Bi4Al3GaO12 [P2, no. 3] by SevenNet-0 (machine-learned potential) -> bulk modulus 82 GPa
Sc3Si5 [P1, no. 1], neutral missing Si atom (v_Si) (8-fold site), 32-atom cell, Si-rich by DFT (LDA) (remark: doubtful: it includes the strain energy of another functional's geometry) -> formation energy 1.31 eV